Calculated properties

Q: What does DD-RSH-CAM give for fluorine in an interstitial position (F$_{i}$) in stibnite Sb$_2$S$_3$?
A: The d$_{min}$(F–Sb), q = +1 is 1.94 angstrom and the d$_{min}$(F–Sb), q = -1 is 2.42 angstrom.